Simulation summary

compound & space group & system & functional & remark & result \\
\hline
dissociation of adsorbed cyclo[CH(SiH)CHCHCHCH] into adsorbed Cp and adsorbed SiH on Ru/Si-terminated CsCl-type RuSi(110) & - & - & optB88-vdW//rev-vdW-DF2 & not checked against measurements & reaction energy for separately adsorbed reactants and products 0.51 eV \\
Cu & Fm$\bar{3}$m & decohesion at a (111) layer of interstitial hydrogen atoms, 2 H per primitive in-plane unit cell (planar density 36.17 × 10¹⁴ cm⁻²), electrically neutral cell, fracture plane between layers originally 2.06 Å apart & r2SCAN+rVV10 on r2SCAN geometries & not checked against measurements; the guests by themselves already part the crystal & energy per unit cross-sectional area to cleave into two relaxed surfaces 0.434 J/m² \\
GaEt3 adsorbed on α-cristobalite SiO2(101) with 2.4 OSiMe3 and 2.4 OH per nm² & - & coverage 0.61 per nm², intact & ωB97M-V//r2SCAN+rVV10 & not checked against measurements; distant slab atoms move, so it may depend on the cell's size; one of several forms of this termination & binding energy to the surface (negative if bound) -0.76 eV \\
Si & - & argon interstitial ($\mathrm{Ar_{i}}$), neutral charge state & DFT-PBEsol & - & on-site IFC of Ar (isotropic) 10.0 eV/Å² \\
Cl-atom loss on electron ionization of gaseous SnCl(OH) (products: Sn(OH)⁺ + Cl + 2 e⁻) & - & - & PBE0-D3(BJ)//ωB97X-D3(BJ) & not checked against measurements & thermochemical reaction threshold ΔE(0 K) 10.88 eV \\
α-Al$_{2}$O$_{3}$ & - & phosphorus-for-oxygen substitution (PO), overall spin moment 0 μB when the defect charge is +3, 1 μB when it is +2, metastable arrangement when it is +3 & DD-r2SCAN & it has rearranged away from the named sites; one charge is never the lowest (negative U) & configuration-coordinate difference ΔQ between the q = +3 and q = +2 equilibrium geometries 3.58 amu^½ Å; largest atom displacement on changing charge state, +3/+2 0.47 Å \\
gaseous GaCl2(NH2) & - & name: amidodichlorogallium & CCSD(T)//ωB97X-D3(BJ) & not checked against measurements & adiabatic ionization potential 9.88 eV; adiabatic EA 1.09 eV; vertical detachment energy (VDE) of the anion 2.68 eV \\
low-density amorphous InGaZnO$_{4}$ (4.75 g/cm³) & - & Ga atom (bonded to 5 O; 3.08 Å from the defect) at an O vacancy holding one H (charge -1; as H on metal; the missing O was bonded to 2 In and 1 Zn; nearest metals In at 1.4 Å, In at 2.4 Å, Zn at 2.6 Å, Ga at 3.1 Å and In at 3.7 Å) & DFT-r2SCAN & such values missed their lab check; a learned potential made the glass; metals trap two of the electrons, and in HSE06 such forms are almost never as stable as charge +1 & ⁷¹Ga QCC (C_Q) -16.8 MHz; η (EFG) 0.62 \\
($\bar{1}$11)-oriented monoclinic HfO$_{2}$ after surface hydroxylation (2.3 × 10¹⁴ terminal and 2.3 × 10¹⁴ bridging OH groups/cm²) & - & O atom (bonded to C, and to Hf of the surface) of intact adsorbed EtCOOH, adsorbed at a surface density of 0.76 × 10¹⁴ per cm² & r2SCAN ΔSCF on r2SCAN+rVV10 geometries & not checked against measurements; at best metastable, as a reacted form is lower & core-level O 1s binding-energy shift (relative to O bonded to C in gaseous EtCOOH) -0.60 eV; initial-state part of the O 1s shift (relative to O bonded to C in gaseous EtCOOH) 1.00 eV; final-state (screening) part of the O 1s shift (relative to O bonded to C in gaseous EtCOOH) -1.60 eV \\
silicon-doped ZrO$_{2}$ in the polar Pca2_1 phase, Si on 6.25% of cation sites & - & (001) film with ε$_{xx}$ = ε$_{yy}$ = -1% in the film plane, one Zr$_{30}$Si$_{2}$O$_{64}$ SQS supercell, homogeneous reversal, former spacer layers carrying the polarization afterwards and former polar layers acting as spacers & r2SCAN+rVV10 & - & average displacement of the anions with respect to the cations 0.450 Å; average dynamical charge per anion along the switching path -1.99 e \\
gas-phase electron-impact dissociative ionization Mg(OH) + e⁻ → Mg⁺ + OH + 2e⁻ & - & - & B2GP-PLYP-D3(BJ)//ωB97X-D3(BJ) & not checked against measurements & thermochemical reaction threshold ΔE(0 K) 10.64 eV \\
a-Si$_{3}$N$_{4}$ surface at coverages of 4.3 nm⁻² for F and 4.3 nm⁻² for NH & - & reaction N-H* + RuO4 → N-RuO3(OH)*, cell footprint 1.16 nm² & rev-vdW-DF2//r2SCAN+rVV10 & r2SCAN+rVV10 missed its lab check on barriers; a lower path may exist; its edge-sharing tetrahedra may be unusually reactive; one patch of a glass that a learned potential made; the slab has a lower form & activation barrier from the adsorbed state 1.75 eV; saddle-point energy relative to the isolated reactants 1.29 eV \\